Calculated properties

We ran rev-vdW-DF2 on one rhenium atom adsorbed on the bare (0001) face of β-phase Si₃N₄ (unreacted with the surface) (remark: the same calculation in r2SCAN+rVV10 missed its lab check; the surface is metastable, as it has a lower form) and found that its binding energy against the free atom (positive if bound) is 5.68 eV. When one Mg atom adsorbed on θ-TaN(0001) with NH occupying every site of the next N layer (unreacted with the surface) is calculated with r2SCAN+rVV10 (remark: this method missed its lab check; the program warned about an electronic state; the slab's magnetism may be an artefact; an idealized termination), the binding energy against the free atom (positive if bound) is 2.00 eV. When an isolated Pd adatom on Pt(111) (unreacted with the surface) is calculated with r2SCAN+rVV10 (remark: this method missed its lab check; the program warned about an electronic state), the binding energy against the free atom (positive if bound) is 3.78 eV. When a single Ti adatom on α-cristobalite SiO2(101) with 2.4 OSiMe3 and 2.4 OH per nm² (unreacted with the surface) is calculated with r2SCAN+rVV10 (remark: this method missed its lab check; may include a change of the surface itself; an atom lies within the surface), the binding energy against the free atom (positive if bound) is 0.78 eV. We ran r2SCAN+rVV10 on a single Co adatom on Si(100)-(2×1):Cl (1 Cl per Si dimer atom) (including any reaction with the surface) (remark: this method missed its lab check; an atom lies within the surface; it reacts with the surface, and a lower structure may well be missing) and found that its binding energy against the free atom (positive if bound) is 3.48 eV. We ran r2SCAN+rVV10 on a lone Zn ad-atom directly on TaC(100), with no layer in between (unreacted with the surface) (remark: this method missed its lab check) and found that its binding energy against the free atom (positive if bound) is 0.70 eV. When an isolated Nb atom on a single WS₂ layer (unreacted with the surface) is calculated with r2SCAN+rVV10 (remark: this method missed its lab check; the intact adatom is only metastable), the binding energy against the free atom (positive if bound) is 2.05 eV. When a single Re adatom on monolayer MoTe2 (unreacted with the surface) is calculated with HSE06+D3(BJ)//r2SCAN+rVV10 (remark: the same calculation in r2SCAN+rVV10 missed its lab check; an atom lies within the surface), the binding energy against the free atom (positive if bound) is 4.98 eV. When an isolated Re adatom on clean wurtzite ZnO(10-10) (unreacted with the surface) is calculated with r2SCAN+rVV10 (remark: this method missed its lab check; rests on an intact structure that is metastable against reacting with the surface), the binding energy against the free atom (positive if bound) is 2.16 eV.